Calculated properties

* Sn3HfS7Se (space group R3m, No. 160), neutral V_S center (site 1 of 3), 24 atoms/cell: r2SCAN+D3(BJ)+SOC theoretical occupied-unoccupied gap 0.165 eV
* Rh5CrMg2B2 (space group P4/mbm, No. 127), C_B center, 1 of 8 replaced: r2SCAN (remark: not the ground state) substitution energy E_sub 1.83 eV
* Sn2TaS6 (space group C2/m, No. 12), nanosheet, 1L: r2SCAN+D3(BJ) workfunction 5.54 eV
* In5P2As3 (space group C2, No. 5): HLE16 electron band mass 0.04 m_0
* bismuth cobaltite (space group Pnma, No. 62), neutral V_O center (2-fold site), 40 atoms/cell: PBEsol mean outward relaxation of the nearest neighbours around the defect -0.011 Å, maximum host-atom displacement 0.155 Å
* 9R copper: rev-vdW-DF2 density of states within about 0.2 eV of the Fermi energy 0.317 states/eV per atom, mean carrier speed at the Fermi energy 9.860 10⁵ m/s
* In3Te (space group R-3m), neutral C interstitial, 28-atom cell, from the pure elements: LDA (remark: doubtful: it includes the strain energy of another functional's geometry) energy of formation 2.92 eV
* (001) calcium diselenite surface (space group C2/c, No. 15), 13.4 Å thick film: rev-vdW-DF2 VBM depth below vacuum 6.65 eV
* MoWSiGe3 (space group Cm, No. 8): HSEsol density of states within about 0.2 eV of the Fermi energy 0.078 states/eV per atom
* Al3GaP2As2 (space group P-4m2, No. 115), Sn_Al center (next to 4 As), 1 of 12 replaced: HSE06 theoretical widest gap in the density of states around E_F 1.785 eV, theoretical occupied-unoccupied gap 0.000 eV
* Ga2Rh2Y (space group Cmme, No. 67), Al_Ga center (4-fold site), 1 of 12 replaced: r2SCAN density of states within about 0.4 eV of the Fermi energy 0.475 states/eV per atom
* HgMgSe2 (space group Pmn21, No. 31), neutral V_Mg center, relative to the pure elements, supercell of 32 atoms: r2SCAN energy of formation 5.11 eV
* MgYbGe (space group Pnma, No. 62): PBEsol density of states within about 0.4 eV of the Fermi energy 4.831 states/eV per atom
* AgCo4Nb2Ti (space group C2/m, No. 12): r2SCAN (remark: doubtful) atomic volume 13.8 Å³/atom
* Mo3NbS8 (space group Cm, No. 8), nanosheet, 2L: mBEEF workfunction 6.28 eV
* Hf3TiTe8 (space group R-3m): HISS theoretical bandgap 0.00 eV
* Ta2Mn (space group I4/mmm), (001) surface, 14.5 Å film: r2SCAN workfunction 4.39 eV
* In5Te6 (space group C2/m, No. 12), neutral V_Te center (site 1 of 2), 33 atoms/cell: vdW-DF2 density of states within about 0.4 eV of the Fermi energy 0.359 states/eV per atom
* (110) CuNiV2 surface (space group P4/mmm, No. 123), 3.5 Å thick film: PBEsol density of states within about 0.2 eV of the Fermi energy 1.698 states/eV per atom
* SnGeSb3O10 (space group C2, No. 5): SevenNet-l3i5 (machine-learned potential) (remark: doubtful: the cell and its end members may not have kept one structure) E_mix (ref. Sn2Sb3O10 and Ge2Sb3O10, both C2/m) -3.952 meV per atom
* Hf4GeC2Bi (space group P-6m2, No. 187), Si_Ge center, 1 of 4 replaced: r2SCAN a-axis length 3.362 Å, lattice parameter c 13.84 Å, ⟨d_NN⟩ (dopant site, 6-fold coordination) 2.832 Å, atomic volume change ΔΩ/Ω_0 -0.277 %
* (100) AlCd2AgSe4 surface (space group I-42m, No. 121), 12.0 Å thick film: PBEsol surface energy per unit area 0.56 J/m²
* Sn4ZnCu3Sr2 (space group P-4m2, No. 115), neutral Zn_Sn center (site 3 of 3), relative to the pure elements, supercell of 30 atoms: PBEsol (remark: doubtful) energy of formation 0.75 eV
* L12 SnNi3 (space group Pm-3m, No. 221), substitutional vanadium impurity at the nickel site, 1 of 24 replaced: HSEsol (remark: doubtful: the cells may be in different spin or electronic states, so their differences needn't come from the stated change) density of states within about 0.4 eV of the Fermi energy 0.259 states/eV per atom, net μ_spin per cell 10.72 Bohr magnetons
* HfCo2Si2 (space group I4/mmm, No. 139), Li_Hf center, 1 of 5 replaced: LDA density of states within about 0.4 eV of the Fermi energy 0.527 states/eV per atom
* (110) In2Ca2Sr2N surface (space group I41/amd, No. 141), 3.6 Å thick film: r2SCAN density of states within about 0.2 eV of the Fermi energy 0.761 states/eV per atom
* PdNiGe2 (space group P21/m), (010) surface, 3.5 Å film: PBEsol surface energy per unit area 1.29 J/m²
* Au4Ag4Sn (space group I4/mmm), (110) surface, 18.9 Å film: HSE06 (remark: doubtful: it includes the strain energy of another functional's geometry) surface energy per unit area 0.98 J/m²
* Ge3SeTe2 (space group P3m1), P substituting for Se, 1 in 4: r2SCAN a-axis length 4.037 Å, lattice parameter c 11.03 Å, ⟨d_NN⟩ (dopant site, 6-fold coordination) 2.782 Å, atomic volume change ΔΩ/Ω_0 -2.192 %
* InCs2Cl5 (space group I4mm, No. 107), neutral V_Cl center (1-fold site), relative to the pure elements, supercell of 32 atoms: WC (remark: doubtful: it includes the strain energy of another functional's geometry) energy of formation 3.04 eV
* RuMnYC2 (space group I-4m2, No. 119): r2SCAN (remark: doubtful: it relaxed to a cell whose proportions differ from the given one's by over 8%) density of states within about 0.4 eV of the Fermi energy 0.413 states/eV per atom, DOS spin polarization near E_F -14.59 %, max. atomic spin moment m_s 2.525 Bohr magnetons
* SnW2S4Se2 (space group Cm, No. 8), nanosheet, 1L: LDA theoretical smallest valence-to-conduction band gap at the same k-point 0.536 eV